DFT results

With r2SCAN molecular dynamics, we obtain for one impact of a neutral 14.3 eV Xe atom on pristine platinum (111) surface (target at 0 K, bombarded at 45° to the normal, line of incidence 1.31 and 1.61 Å from two Pt atoms in the top surface plane, depth zero at the highest host atom, negative on the vacuum side) (remark: one trajectory, not a mean) a depth of the projectile (at 1.3 fs) of -4.23 Å, a depth of the projectile (at 16.5 fs) of -3.73 Å, a depth of the projectile (at 30.6 fs) of -3.27 Å, a depth of the projectile (at 44.7 fs) of -2.81 Å, a depth of the projectile (at 59 fs) of -2.35 Å and a depth of the projectile (at 73.9 fs) of -1.93 Å. Calculations on one impact of a neutral 15 eV Ar atom on Si(100)-(2×1):F with one F per dimer Si atom (incident along the normal, on a line that passes 1.31 Å from Si 2.5 Å below the top and 0.63 Å from Si 3.9 Å below the top, slab at 0 K, depths below the host's highest atom, negative above it) with r2SCAN molecular dynamics (remark: one trajectory, not a mean) yield a depth of the projectile (at 1.3 fs) of -4.01 Å, a depth of the projectile (at 8.9 fs) of -3.36 Å, a depth of the projectile (at 16.6 fs) of -2.71 Å, a depth of the projectile (at 24.4 fs) of -2.06 Å, a depth of the projectile (at 32.5 fs) of -1.41 Å and a depth of the projectile (at 40.5 fs) of -0.77 Å. With r2SCAN molecular dynamics, we obtain for one impact of a neutral 8 eV He atom on pristine tungsten (100) surface (θ = 0° from the surface normal, impact parameters b_1 = 1.81 Å and b_2 = 1.89 Å (both top-layer W), T_slab = 0 K, depth = 0 at the topmost host atom, negative above) (remark: one trajectory, not a mean) a depth of the projectile (at 26.5 fs) of 0.85 Å, a depth of the projectile (at 33.8 fs) of 1.01 Å, a depth of the projectile (at 45.9 fs) of 0.31 Å, a depth of the projectile (at 55.9 fs) of -0.90 Å, a depth of the projectile (at 60 fs) of -1.53 Å and a depth of the projectile (at 67.7 fs) of -2.80 Å. With r2SCAN molecular dynamics, we obtain for one impact of a neutral 35 eV Ar atom on amorphous SiO2 with 1.4 free OH per nm² (incident along the normal, aimed at a point 0.1 Å from the highest Si atom, on a line that passes 1.28 Å from O at the top and 1.96 Å from H 0.1 Å above the top, slab at 0 K, depths below the host's highest atom, negative above it) (remark: one trajectory, not a mean; a learned potential made the glass) a depth of the projectile (at 39.8 fs) of -0.33 Å, a depth of the projectile (at 56.2 fs) of -0.81 Å, a depth of the projectile (at 71 fs) of -1.31 Å and a depth of the projectile (at 86 fs) of -1.81 Å. With r2SCAN molecular dynamics, we obtain for one impact of a neutral 25 eV Ne atom on clean monoclinic HfO2(-111) surface (incident along the normal, aimed at a point 0.1 Å from the highest Hf atom, on a line that passes 1.69 Å from O at the top and 0.10 Å from Hf 0.9 Å below the top, slab at 0 K, depths below the host's highest atom, negative above it) (remark: one trajectory, not a mean) a depth of the projectile (at 0.8 fs) of -3.02 Å, a depth of the projectile (at 5 fs) of -2.37 Å, a depth of the projectile (at 9.2 fs) of -1.72 Å, a depth of the projectile (at 13.5 fs) of -1.07 Å, a depth of the projectile (at 19.2 fs) of -0.40 Å and a depth of the projectile (at 20 fs) of -0.38 Å. Calculations on one impact of a neutral 14 eV Ar atom on graphite(0001) (incident at 45° from the normal, on a line that passes 1.47 Å from C at the top and 0.92 Å from C at the top, slab at 0 K, depths below the host's highest atom, negative above it) with r2SCAN molecular dynamics (remark: one trajectory, not a mean) yield a depth of the projectile (at 58.3 fs) of -1.79 Å, a depth of the projectile (at 70.5 fs) of -2.09 Å, a depth of the projectile (at 82.5 fs) of -2.42 Å, a depth of the projectile (at 94.5 fs) of -2.76 Å and a depth of the projectile (at 106.4 fs) of -3.10 Å.